Computed values

optB86b-vdW on r²SCAN geometries run on Ta4N3 [I4/mmm, tetragonal], interstitial gallium (Ga_i) diffusion, vacancy-ordered rock-salt structure (remark: not checked against measurements; a lower path may be missing) finished: migration barrier within the (001) plane = 4.47 eV, upper bound on the migration barrier for three-dimensional diffusion = 5.08 eV, solution energy at the highest saddle point, relative to bulk Ga = 8.81 eV
r²SCAN run on RuAl [Pm-3m, cubic], potassium diffusion by exchange with a vacancy, on Ru's site, paired with a vacancy of Ru (remark: not checked against measurements; an upper bound; activation energies built on it missed their lab check) finished: migration barrier in all three dimensions = 2.48 eV, peak energy of the highest impurity–vacancy exchange step, measured from the most strongly bound impurity–vacancy pair = 0.50 eV
GGA-PBEsol run on rock-salt ZrN, diffusion of zirconium-site nickel via zirconium vacancies, path: the lowest for long-range travel (remark: not checked against measurements) finished: migration energy = 2.72 eV
PBEsol on r²SCAN geometries run on IrSi [Pnma, orthorhombic], interstitial antimony (Sb_i) diffusion, axes b < a < c (remark: not checked against measurements) finished: migration energy along [010] = 2.71 eV, migration barrier in all three dimensions = 3.00 eV, solution energy at the highest saddle point, relative to bulk Sb = 5.81 eV
DD-PBE0 run on diffusion of the interstitial H along the Σ5 (001) twist grain boundary in diamond-cubic Si, charge -1 (remark: not checked against measurements; no finite-size charge correction; a filled level lies in the conduction band, so the defect's own charge may not be the cell's) finished: migration energy along [-130] = 1.20 eV, minimum migration barrier over directions, relative to the bulk value = 0.33 eV
r²SCAN run on TiTaN2 [I4_1/amd, tetragonal], interstitial germanium (Ge_i) diffusion, an ordered alloy (remark: not checked against measurements) finished: migration barrier in all three dimensions = 2.22 eV, solution energy at the highest saddle point, relative to bulk Ge = 11.19 eV, true interstitial energy above the ground-state configuration on a host lattice site = 1.08 eV, activation energy for migration as a true interstitial, with no stop on a host atom's site = 1.44 eV
HSE run on zinc-blende ZnS, diffusion of zinc-site indium via zinc vacancies, path: the lowest for long-range travel, charge -1 (remark: not checked against measurements) finished: migration energy = 1.40 eV
r²SCAN run on RuSi [Pm-3m, cubic], interstitial cadmium (Cd_i) diffusion (remark: not checked against measurements; sensitive to the numerical settings) finished: migration barrier in all three dimensions = 3.03 eV, solution energy at the highest saddle point, relative to bulk Cd = 11.15 eV
PBEsol on r²SCAN geometries run on TaN [P-6m2, hexagonal], bismuth diffusion by exchange with a vacancy, on N's site, paired with a vacancy of N (remark: not checked against measurements; a structure wasn't relaxed in its final electronic state; activation energies built on it missed their lab check) finished: migration barrier within the (001) plane = 4.26 eV, upper bound on the migration barrier for three-dimensional diffusion = 5.81 eV, peak energy of the highest impurity–vacancy exchange step, measured from the most strongly bound impurity–vacancy pair = 3.62 eV
PBEsol on r²SCAN geometries run on NbC [Fm-3m, cubic], zinc diffusion by exchange with a vacancy, on C's site, paired with a vacancy of C (remark: not checked against measurements; the ideal crystal is unstable in this method; activation energies built on it missed their lab check) finished: migration barrier in all three dimensions = 2.68 eV, peak energy of the highest impurity–vacancy exchange step, measured from the most strongly bound impurity–vacancy pair = 2.68 eV
RPBE run on diffusion of the pair of substitutional P and a vacancy on Al sites along the Σ5 (210)[001] symmetric tilt grain boundary in L12 Al3Sc (remark: not checked against measurements) finished: migration energy along [001] = 0.97 eV, migration energy along [1-20] = 1.02 eV, minimum migration barrier over directions, relative to the bulk value = -0.11 eV, migration barrier in the easiest direction minus the bulk's, plus the segregation energy = -1.62 eV
optB86b-vdW on r²SCAN geometries run on HfB2 [P6/mmm, hexagonal], interstitial niobium (Nb_i) diffusion (remark: not checked against measurements) finished: migration barrier within the (001) plane = 1.65 eV, migration barrier in all three dimensions = 1.81 eV, true interstitial energy above the ground-state configuration on a host lattice site = 0.46 eV, activation energy for migration as a true interstitial, with no stop on a host atom's site = 1.20 eV